We ran rev-vdW-DF2 on a substitutional N atom in the top layer of W(110) (N shifts off the site during geometry optimization) (remark: this method missed its lab check on pure metals; metastable, as the impurity lies lower away from the site) and found that its substitution energy E_sub with NH3 gas minus 3/2 H2 as the N reservoir and solid W as the W reservoir is 0.67 eV and its E_segr from a like site at 4.4 Å depth to this site (negative if exothermic) is -2.15 eV.

When Si/Ti-terminated C54-TiSi2(131) with one Ti atom at 4.6 Å depth replaced by I (crystal axes a, b, c in order of increasing length) is calculated with rev-vdW-DF2 (remark: this method missed its lab check on pure metals; metastable, as a structure with a displaced host atom lies lower), the E_f(I_Ti) vs. HI(g) − 0.5 H2(g) and solid Ti is 6.04 eV.

When Al in place of one Pd atom 4.5 Å below the Pd(111) surface is calculated with RPBE on rescaled rev-vdW-DF2 geometries (remark: the same calculation in rev-vdW-DF2 missed its lab check on pure metals), the Al_Pd defect formation energy with chemical potentials from solid Al and solid Pd is -2.77 eV.

We ran RPBE on rescaled rev-vdW-DF2 geometries on Ge in place of one Ni atom in the top plane of the Ni-terminated δ-Ni2Si(100) surface (axes b < a < c) (remark: the same calculation in rev-vdW-DF2 missed its lab check on pure metals; the clean slab may be magnetic) and found that its substitution energy of Ge for Ni relative to solid Ge and ferromagnetic bulk Ni is -0.20 eV.

We ran BEEF-vdW on rescaled rev-vdW-DF2 geometries on substitutional Sb at the Ta site 1.2 Å below the Si-terminated TaSi2(10-12) surface (Sb shifts off the site during geometry optimization) (remark: the same calculation in rev-vdW-DF2 missed its lab check on pure metals) and found that its substitution energy E_sub with SbH3 gas minus 3/2 H2 as the Sb reservoir and solid Ta as the Ta reservoir is 0.46 eV.

When substitutional O at a top-layer Si site of the Si-terminated tetragonal WSi2(112) surface (O shifts off the site during geometry optimization) is calculated with RPBE on rescaled rev-vdW-DF2 geometries (remark: the same calculation in rev-vdW-DF2 missed its lab check on pure metals), the O_Si defect formation energy with chemical potentials from gas-phase H2O minus H2 for O and the elemental solid for Si is 0.18 eV and the E_segr from a like site at 4.4 Å depth to this site (negative if exothermic) is -3.61 eV.

When Sc in place of one Al atom 4.2 Å below the Al/Ni-terminated NiAl(110) surface is calculated with r²SCAN+rVV10 on rescaled rev-vdW-DF2 geometries (remark: the same calculation in rev-vdW-DF2 missed its lab check on pure metals), the Sc_Al defect formation energy with chemical potentials from solid Sc and solid Al is 0.72 eV.

When substitutional N on one Si site 4.6 Å below the Si-terminated NiSi2(111) surface (N shifts off the site during geometry optimization) is calculated with rev-vdW-DF2 (remark: this method missed its lab check on pure metals), the substitution energy E_sub with NH3 gas minus 3/2 H2 as the N reservoir and solid Si as the Si reservoir is 2.84 eV.

When F_Ta defect at a depth of 3.7 Å in N-terminated ε-TaN(10-11) (F shifts off the site during geometry optimization) is calculated with BEEF-vdW on rescaled rev-vdW-DF2 geometries (remark: the same calculation in rev-vdW-DF2 missed its lab check on pure metals; metastable, as a structure with a displaced host atom lies lower), the E_f(F_Ta) vs. HF(g) − 0.5 H2(g) and solid Ta is 3.40 eV.

We ran RPBE on rescaled rev-vdW-DF2 geometries on copper replacing one aluminum atom in the outermost layer of the (110) surface of RuAl terminated by aluminum and ruthenium (remark: the same calculation in rev-vdW-DF2 missed its lab check on pure metals) and found that its Cu_Al defect formation energy with chemical potentials from solid Cu and solid Al is 1.91 eV and its E_segr from a like site at 4.2 Å depth to this site (negative if exothermic) is -0.26 eV.

We ran r²SCAN+rVV10 on rescaled rev-vdW-DF2 geometries on I in place of one Si atom 3.2 Å below the Si-terminated Mo3Si(110) surface (remark: the same calculation in rev-vdW-DF2 missed its lab check on pure metals) and found that its E_f(I_Si) vs. HI(g) − 0.5 H2(g) and solid Si is 5.07 eV.

We ran BEEF-vdW on rescaled rev-vdW-DF2 geometries on F in place of one Si atom in the top plane of the Ru/Si-terminated CsCl-type RuSi(110) surface (F shifts off the site during geometry optimization) (remark: the same calculation in rev-vdW-DF2 missed its lab check on pure metals) and found that its E_f(F_Si) vs. HF(g) − 0.5 H2(g) and solid Si is 1.18 eV and its E_segr from a like site at 4.2 Å depth to this site (negative if exothermic) is -2.50 eV.

We ran RPBE on rescaled rev-vdW-DF2 geometries on In in place of one Al atom 4.7 Å below the Al(111) surface (remark: the same calculation in rev-vdW-DF2 missed its lab check on pure metals) and found that its substitution energy E_sub with InH3 gas minus 3/2 H2 as the In reservoir and solid Al as the Al reservoir is -0.92 eV.

When Ru in place of one Ti atom 5.1 Å below the Si/Ti-terminated Ti5Si3(0001) surface is calculated with BEEF-vdW on rescaled rev-vdW-DF2 geometries (remark: the same calculation in rev-vdW-DF2 missed its lab check on pure metals), the Ru_Ti defect formation energy with chemical potentials from solid Ru and solid Ti is 0.60 eV.

We ran BEEF-vdW on rescaled rev-vdW-DF2 geometries on substitutional O on one Si site 4.1 Å below the Si-terminated NbSi2(10-12) surface (O shifts off the site during geometry optimization) (remark: the same calculation in rev-vdW-DF2 missed its lab check on pure metals) and found that its O_Si defect formation energy with chemical potentials from gas-phase H2O minus H2 for O and the elemental solid for Si is 2.86 eV.

We ran BEEF-vdW on rescaled rev-vdW-DF2 geometries on stepped Mo(321) with one Mo atom at a depth of 0.7 Å replaced by Al (remark: the same calculation in rev-vdW-DF2 missed its lab check on pure metals) and found that its Al_Mo defect formation energy with chemical potentials from solid Al and solid Mo is -1.25 eV and its E_segr from a like site at 4.0 Å depth to this site (negative if exothermic) is -0.72 eV.